## oxygen vacancy close to the Si(001)–SiO2 interface in structural model 3, 2.0 Å into the amorphous SiO2 from interface 1, total charge +1, reaction: among the atoms of Si-H-Si, a step that breaks Si-H and forms Si-Si and O-H
r2SCAN results
remark: one path at one site in one model; a more direct path may be much lower; the products have a lower arrangement; only H's modes are counted; not checked against measurements
zero-point energy of the transition state minus that of the reactant state, with hydrogen: -0.072 eV
ZPE(TS) − ZPE(initial state), D isotope: -0.051 eV
zero-point vibrational energy correction to the reverse activation barrier, ordinary hydrogen (¹H): -0.169 eV
zero-point contribution to the barrier of the back reaction with deuterium: -0.119 eV
ZPE correction to ΔE_rxn with ordinary hydrogen (protium): 0.097 eV
reaction-energy shift from zero-point motion for ²H: 0.068 eV